With r2SCAN+rVV10, we obtain for SiAsH (space group R3c) an E<sub>f</sub> of 0.0 eV/atom.

With DFT-PBE, we obtain for Ta<sub>5</sub>USi<sub>3</sub> (space group Fmmm) an E<sub>f</sub> of -0.5 eV/atom.

With DFT-r2SCAN, we obtain for CdCsP<sub>7</sub> (space group P321) an E<sub>f</sub> of -0.3 eV/atom.

Experimentally, Hg2Cl2 (I4/mmm) has a formation enthalpy of -265.22 kJ/mol (298 K). Calculations on HgCl (space group P21/c) with r2SCAN+rVV10 yield an E<sub>f</sub> of -0.7 eV/atom.

With DFT-r2SCAN, we obtain for LaNiSi3 (space group I4mm) an E<sub>f</sub> of -0.7 eV/atom.

Calculations on Cu<sub>3</sub>Y<sub>3</sub>Sb<sub>4</sub> (space group I-43d) with DFT-r2SCAN yield an E<sub>f</sub> of -0.8 eV/atom.

Calculations on W<sub>6</sub>VTa<sub>2</sub>As (space group P4/nmm) with DFT-r2SCAN yield an E<sub>f</sub> of -0.2 eV/atom.

With r2SCANh, we obtain for CuYSrH<sub>6</sub> (space group I4mm) an E<sub>f</sub> of -0.5 eV/atom.

With DFT-r2SCAN, we obtain for MgIrSb (space group F-43m) an E<sub>f</sub> of -0.5 eV/atom.

With DFT-r2SCAN, we obtain for PdAu2Cd2 (space group I4/mmm) an E<sub>f</sub> of -0.3 eV/atom.

With DFT-r2SCAN, we obtain for ZnTiSc<sub>2</sub>N (space group P4/mmm) an E<sub>f</sub> of -1.0 eV/atom.

Calculations on Pd<sub>5</sub>KAs<sub>3</sub> (space group Cmcm) with DFT-r2SCAN yield an E<sub>f</sub> of -0.5 eV/atom.

Calculations on CsTaF<sub>6</sub> (cesium hexafluorotantalate) (space group Fm-3m) with DFT-PBE yield an E<sub>f</sub> of -3.3 eV/atom.

With DFT-r2SCAN, we obtain for AlCo<sub>8</sub> (space group R-3) an E<sub>f</sub> of -0.1 eV/atom.

Calculations on GaCo<sub>2</sub>Nb<sub>3</sub> (space group Fd-3m) with DFT-r2SCAN yield an E<sub>f</sub> of -0.1 eV/atom.

With DFT-r2SCAN, we obtain for Pr<sub>2</sub>Li<sub>7</sub>C (space group P2/m) an E<sub>f</sub> of 0.0 eV/atom.

With r2SCAN+U, we obtain for CoNiAc<sub>2</sub>O<sub>6</sub> (space group C2/m) an E<sub>f</sub> of -2.5 eV/atom.

Calculations on CaFe2P2 (space group I4/mmm) (no spin) with DFT-r2SCAN yield an E<sub>f</sub> of -0.7 eV/atom.

With r2SCANh, we obtain for LuBO3 (space group P21/m) an E<sub>f</sub> of -3.3 eV/atom.

Calculations on Ag2SrGeS4 (space group I-42m) with r2SCAN+rVV10 yield an E<sub>f</sub> of -0.9 eV/atom.

With DFT-r2SCAN, we obtain for Fr2RbCdF5 (space group P4/mmm) an E<sub>f</sub> of -2.7 eV/atom.

Calculations on CrSi<sub>2</sub>P<sub>2</sub>Cl<sub>2</sub> (space group Cm) with DFT-r2SCAN yield an E<sub>f</sub> of -0.7 eV/atom.

Calculations on Mn<sub>2</sub>BeO<sub>4</sub> (space group Pnma) with r2SCAN+U yield an E<sub>f</sub> of -2.3 eV/atom.

With DFT-r2SCAN, we obtain for U2O3 (space group P-4m2) an E<sub>f</sub> of -3.1 eV/atom.